Simulation summary

| formula | system | method | remark | change in peak energy of the proposed reaction pathway from the clean surface, both referenced to the gas phase [eV] |
|---|---|---|---|---|
| surface reaction CoH(PF₃)₄(ads) → Co(PF₃)₄(ads) + H(ads) on Co/Si-terminated CoSi(100) with 12.8 Si adatoms per nm² | periodic surface cell of 1.56 square nanometres | RPBE//rev-vdW-DF2 | no saddle was found on the path; the clean surface's cell may differ in width; the clean surface's value is doubtful | 0.00 |
| surface reaction TaBr₅* → TaBr₄* + Br* on aluminum-terminated Al₃Ta(110) precovered with 7.2 CH₃/nm² | periodic surface cell of 1.4 square nanometres | optB88-vdW//rev-vdW-DF2 | the same calculation in rev-vdW-DF2 missed its lab check on clean surfaces' barriers; the layer has a lower arrangement that the search missed; the layer rearranges into a lower form than its reference; no saddle was found on the path; it binds differently on the clean surface | 2.36 |
| CO(ad) → C(ad) + O(ad) on Mo(321) (CO precoverage: 9.0 nm⁻²) | periodic surface cell of 1.11 square nanometres | optB88-vdW//rev-vdW-DF2 | the same calculation in rev-vdW-DF2 missed its lab check on clean surfaces' barriers; the layer has a lower arrangement that the search missed; the surface itself rearranges; counts from the reactant's rearranged layer; the search may have missed a lower arrangement of the layer; no saddle was found on the path | 0.32 |